First-principles data

HSE06 ΔSCF on r2SCAN+rVV10 geometries run on am-SiO2 with a surface OH concentration of 4.1 per nm², O atom (in a molecule with no bond to the surface; bonded to H and C; accepting 2 H bonds from O, donating an H bond to O) of intact adsorbed tBuOH, coverage 0.69 per nm² (remark: its lab check passed, but had no case like this; one small patch, and a learned potential made the glass; the surface is metastable, as it has a lower form) finished: core-level O 1s binding energy (from the vacuum level of the adsorbate-free surface, calibrated to one measured line) = 538.71 eV, core-level O 1s binding-energy shift (relative to the substrate's own line) = 0.54 eV